Simulation summary

Task: estimate the r²SCAN on HSE06 geometries result for an interstitial N atom in alpha-Al₂O₃ (charge +2, spin 1/2, about C1 symmetry, nucleus: Al with 6 O at 1.79 to 2.13 Å, 2.91 Å from the atom with the most spin) (remark: a lower, rearranged state exists; the isotropic part lacks core polarization).
Answer: a_iso(²⁷Al) 14.2 MHz and axial hyperfine coupling constant b of ²⁷Al with A∥ = a + 2b 1.83 MHz